DFT results

Within r²SCAN, an O atom (neighbours Ga at 1.84 Å (which has 4 O), Zn at 1.95 Å (4 O), Ga at 1.96 Å (5 O); 2.96 Å from the defect) at an O vacancy (charge 0; the missing O was bonded to 1 In, 1 Ga and 2 Zn; nearest metals In at 1.4 Å, Zn at 1.8 Å, Zn at 2.6 Å, Ga at 3.0 Å and Ga at 3.6 Å) in amorphous In-Ga-Zn-O (In:Ga:Zn = 3:1:2) (remark: not checked against measurements; a learned potential made the glass; with the core hole its sign may differ) is found to have an initial-state O 1s core-level binding energy shift relative to the O average in the defect-free film of 0.12 eV and an initial-state O 1s core-level binding energy shift relative to the same atom in the defect-free structure of -0.48 eV.

Within r²SCAN, an O atom (bonded to 2 In and 1 Zn; 1.67 Å from the defect) at interstitial H (charge -1; as a hydroxyl; nearest metals Zn at 2.5 Å, Zn at 2.5 Å, Zn at 2.6 Å, In at 2.6 Å and In at 2.6 Å) in indium zinc oxide (amorphous, 1 In per 1 Zn) (remark: not checked against measurements; a learned potential made the glass; metals trap two of the electrons, and in HSE06 such forms are almost never as stable as charge +1; without the cell's charged background, about 0.2 eV higher per unit of positive charge; with the core hole its sign may differ) is found to have an initial-state O 1s core-level binding energy shift relative to the O average in the defect-free film of -0.56 eV and an initial-state O 1s core-level binding energy shift relative to the same atom in the defect-free structure of 0.22 eV.

Within r²SCAN, an O atom (bonded to 3 In and 1 Zn; 3.62 Å from the defect) at interstitial H (charge -1; as H on metal; nearest metals Ga at 1.8 Å, Zn at 1.8 Å, Zn at 2.0 Å, Ga at 2.7 Å and In at 3.5 Å) in a-InGaZnO₄ cooled at a rate of 270 × 10¹² K/s (remark: not checked against measurements; a learned potential made the glass; usually not the lowest form at this charge; without the cell's charged background, about 0.2 eV higher per unit of positive charge; with the core hole its sign may differ) is found to have an initial-state O 1s core-level binding energy shift relative to the O average in the defect-free film of 0.28 eV and an initial-state O 1s core-level binding energy shift relative to the same atom in the defect-free structure of 0.34 eV.

Within r²SCAN, an O atom (bonded to 2 In and 2 Zn; 2.71 Å from the defect) at interstitial H (charge -1; as a hydroxyl; nearest metals In at 2.6 Å, Zn at 2.7 Å, In at 2.8 Å, Zn at 2.8 Å and Zn at 2.9 Å) in indium zinc oxide (amorphous, 1 In per 2 Zn) (remark: not checked against measurements; a learned potential made the glass; metals trap two of the electrons, and in HSE06 such forms are almost never as stable as charge +1; includes a lasting rearrangement of the glass; without the cell's charged background, about 0.2 eV higher per unit of positive charge; with the core hole its sign may differ) is found to have an initial-state O 1s core-level binding energy shift relative to the O average in the defect-free film of 0.28 eV and an initial-state O 1s core-level binding energy shift relative to the same atom in the defect-free structure of -0.06 eV.

An O atom (neighbours Ga at 1.84 Å (which has 4 O), Ga at 1.87 Å (4 O), Ga at 1.93 Å (5 O)) in gallium zinc oxide (amorphous, 5 Ga per 1 Zn) (defect-free, quenched sample 2) was studied in r²SCAN (remark: not checked against measurements; a learned potential made the glass), where its initial-state O 1s core-level binding energy shift relative to the O average in the defect-free film equals 0.09 eV.

An O atom (bonded to 2 Ga and 1 Zn; 3.20 Å from the defect) at interstitial H (charge +1; as a hydroxyl; nearest metals Zn at 2.4 Å, In at 2.5 Å, Zn at 2.6 Å, In at 2.7 Å and Ga at 3.0 Å) in amorphous In-Ga-Zn-O (In:Ga:Zn = 4:2:3) was studied in r²SCAN (remark: not checked against measurements; a learned potential made the glass; without the cell's charged background, about 0.2 eV higher per unit of positive charge; with the core hole its sign may differ), where its initial-state O 1s core-level binding energy shift relative to the O average in the defect-free film equals -0.18 eV and its initial-state O 1s core-level binding energy shift relative to the same atom in the defect-free structure equals 0.21 eV.

Within r²SCAN, an O atom (bonded to 2 In, 1 Ga and 1 Zn; 3.34 Å from the defect) at an O vacancy holding two H (charge +2; as one H on metal and a hydroxyl; the missing O was bonded to 1 In, 1 Ga and 1 Zn; nearest metals Ga at 2.1 Å, Zn at 2.5 Å, In at 2.7 Å, Zn at 3.3 Å and Ga at 3.5 Å) in amorphous In-Ga-Zn-O (In:Ga:Zn = 1:3:6) (remark: not checked against measurements; a learned potential made the glass; without the cell's charged background, about 0.2 eV higher per unit of positive charge; with the core hole its sign may differ) is found to have an initial-state O 1s core-level binding energy shift relative to the O average in the defect-free film of 0.40 eV and an initial-state O 1s core-level binding energy shift relative to the same atom in the defect-free structure of 0.35 eV.

Within r²SCAN, an O atom (bonded to 1 Ga and 2 Zn; 3.04 Å from the defect) at interstitial H (charge +1; as a hydroxyl; nearest metals Zn at 2.2 Å, Zn at 2.4 Å, Ga at 2.4 Å, Zn at 2.5 Å and Zn at 2.5 Å) in amorphous In-Ga-Zn-O (In:Ga:Zn = 1:3:2) (remark: not checked against measurements; a learned potential made the glass; without the cell's charged background, about 0.2 eV higher per unit of positive charge; with the core hole its sign may differ) is found to have an initial-state O 1s core-level binding energy shift relative to the O average in the defect-free film of -0.25 eV and an initial-state O 1s core-level binding energy shift relative to the same atom in the defect-free structure of 0.22 eV.

Within r²SCAN, an O atom (bonded to 3 In and 1 Ga; 2.74 Å from the defect) at an O vacancy holding two H (charge 0; as two H on metals; the missing O was bonded to 3 In and 1 Zn; nearest metals In at 2.0 Å, In at 2.2 Å, In at 2.3 Å, Zn at 3.1 Å and Ga at 3.6 Å) in amorphous In-Ga-Zn-O (In:Ga:Zn = 2:1:1) (remark: not checked against measurements; a learned potential made the glass; with the core hole its sign may differ) is found to have an initial-state O 1s core-level binding energy shift relative to the O average in the defect-free film of 0.48 eV and an initial-state O 1s core-level binding energy shift relative to the same atom in the defect-free structure of 0.14 eV.

An O atom (bonded to 3 In; 3.62 Å from the defect) at an O vacancy (charge 0; the missing O was bonded to 3 In; nearest metals In at 1.7 Å, In at 2.1 Å, In at 2.3 Å, In at 3.3 Å and In at 4.0 Å) in a-In₂O₃ was studied in r²SCAN (remark: not checked against measurements; a learned potential made the glass; the structure isn't a minimum in HSE06; it may ionize in a larger cell; with the core hole its sign may differ), where its initial-state O 1s core-level binding energy shift relative to the O average in the defect-free film equals -0.31 eV and its initial-state O 1s core-level binding energy shift relative to the same atom in the defect-free structure equals -0.26 eV.

Within r²SCAN, an O atom (bonded to 3 Ga; 3.13 Å from the defect) at an O vacancy (charge 0; the missing O was bonded to 1 In and 2 Ga; nearest metals In at 1.5 Å, Ga at 1.8 Å, Ga at 2.5 Å, Ga at 3.4 Å and Ga at 3.7 Å) in indium gallium oxide (amorphous, 1 In per 5 Ga) (remark: not checked against measurements; a learned potential made the glass; with the core hole its sign may differ) is found to have an initial-state O 1s core-level binding energy shift relative to the O average in the defect-free film of 0.23 eV and an initial-state O 1s core-level binding energy shift relative to the same atom in the defect-free structure of 0.02 eV.

An O atom (bonded to 2 Ga and 1 Zn; 2.96 Å from the defect) at an O vacancy holding one H (charge +1; as H on metal; the missing O was bonded to 3 Ga; nearest metals Ga at 1.9 Å, Ga at 2.3 Å, Ga at 2.3 Å, Zn at 2.5 Å and Ga at 3.4 Å) in amorphous In-Ga-Zn-O (In:Ga:Zn = 1:2:1) was studied in r²SCAN (remark: not checked against measurements; a learned potential made the glass; without the cell's charged background, about 0.2 eV higher per unit of positive charge; with the core hole its sign may differ), where its initial-state O 1s core-level binding energy shift relative to the O average in the defect-free film equals 0.24 eV and its initial-state O 1s core-level binding energy shift relative to the same atom in the defect-free structure equals 0.02 eV.